ilmenite-type TiZnO3 (space group R-3) was studied in HSE06, where its formation enthalpy equals -2.53 eV atom⁻¹. Experiment gives TiZnO3 (R-3) a formation enthalpy of -309.1 kcal/mol (298 K).

Within r²SCAN, SnCoTh (space group P-62m) is found to have a formation enthalpy of -0.43 eV atom⁻¹.

Mg3CaO4 (space group Cmmm) was studied in r2SCAN0, where its formation enthalpy equals -2.96 eV atom⁻¹.

Zr4Re2N (space group Fd-3m) was studied in r²SCAN, where its formation enthalpy equals -0.73 eV atom⁻¹.

K2TeS3 (space group Pnma) was studied in r2SCAN+rVV10, where its formation enthalpy equals -0.87 eV atom⁻¹.

Within r²SCAN, Sr2Pd2Bi (space group Immm) is found to have a formation enthalpy of -0.78 eV atom⁻¹.

Within r²SCAN, Ta2Nd5O12 (space group C2/m) is found to have a formation enthalpy of -3.51 eV atom⁻¹.

InNi31Mo16 (space group Fmm2) (spin-unpolarized) was studied in r²SCAN, where its formation enthalpy equals -0.01 eV atom⁻¹.

Within HSE06, Zn2MgSe3 (space group Imm2) is found to have a formation enthalpy of -1.04 eV atom⁻¹.

Ti2ScN2 (space group P-3m1) was studied in r2SCAN+rVV10, where its formation enthalpy equals -1.69 eV atom⁻¹.

δ-TaN (space group Fm-3m) (no spin) was studied in r2SCAN+rVV10, where its formation enthalpy equals -1.04 eV atom⁻¹. When TaN (phase not stated) is measured, the formation enthalpy is -243.3 kJ/mol (298 K).

Within r²SCAN, MoSc3O6 (space group R-3) is found to have a formation enthalpy of -3.29 eV atom⁻¹.

Within r²SCAN, Ba3AlAs3 (space group Cmce) is found to have a formation enthalpy of -1.28 eV atom⁻¹.

TaHfB2 (space group Amm2) was studied in r²SCAN, where its formation enthalpy equals -0.83 eV atom⁻¹.

Within r²SCAN, Na2AsS3 (space group C2/m) is found to have a formation enthalpy of -0.85 eV atom⁻¹.

Within r2SCAN+rVV10, MnAg8Sb7S8 (space group P1) is found to have a formation enthalpy of -0.10 eV atom⁻¹.

Within r2SCAN+rVV10, kesterite SnHgCu2S4 is found to have a formation enthalpy of -0.38 eV atom⁻¹.

Ta2Ca2O7 (space group P21) was studied in r²SCAN, where its formation enthalpy equals -3.33 eV atom⁻¹.

Within r²SCAN, Sr5Si2N6 (space group P212121) is found to have a formation enthalpy of -1.18 eV atom⁻¹.

Within r2SCAN+rVV10, BiLiS2 (space group R-3m) is found to have a formation enthalpy of -0.87 eV atom⁻¹.

Within r2SCAN+D4, rhombohedral GeSe (space group R3m) is found to have a formation enthalpy of -0.19 eV atom⁻¹. Measurements on GeSe (Pnma) find a formation enthalpy of -50.3 kJ/mol (298.15 K, fluorine combustion calorimetry).

Within r²SCAN, TiFeLaCaO6 (space group Pc) is found to have a formation enthalpy of -3.10 eV atom⁻¹.

GaMg2LiTe4 (space group I-42m) was studied in r2SCAN+rVV10, where its formation enthalpy equals -0.86 eV atom⁻¹.

Ba7Ta16VO48 (space group P-31m) was studied in r2SCANh, where its formation enthalpy equals -3.21 eV atom⁻¹.